DFT results

According to LAK on r2SCAN geometries, β-Ga2O3 (C2/m) with substitutional Sn_Ga at a concentration of 3.2×10²¹ cm⁻³ (8.33% of Ga sites) (periodic array of neutral dopants, site beside 6 O, at the undoped r2SCAN lattice, site symmetry m, no spin-orbit coupling) (remark: the same calculation in HSE06 missed its lab check) has an optical mass for E ∥ a in the rigid-band model of the undoped crystal at matched electron density of 0.614 m_0, an electron optical effective mass along b from the rigid bands of the pristine host at equal carrier density of 0.578 m_0 and an optical effective mass perpendicular to the ab plane of the undoped host in the rigid-band approximation at the same electron concentration of 0.570 m_0.